Computed values

1. As2Se3 in the amorphous state, one N2 molecule, bottleneck of one cell, d(center–nearest atom) = 2.36 Å in the unperturbed host, guest–host d_min = 2.76 Å for N···Se: r2SCAN on r2SCAN+rVV10 geometries (remark: not checked against measurements; a learned potential made the glass; one of the path's saddles is unconfirmed, so the barrier may be too low; a lower path may be missing) activation energy for permeation, from the gas phase to the top of the easiest path through the glass 1.30 eV, diffusion barrier (highest point on the lowest-barrier path through the glass, relative to the lowest-energy site) 1.14 eV